First-principles data

ZrMo3Te8 in Pm by optB88-vdW (remark: doubtful: it includes the strain energy of another functional's geometry) => ΔH_f -0.3 eV per atom
scandium tantalate in P2₁, monoclinic by DFT-LDA => m_e* 1.93 m_e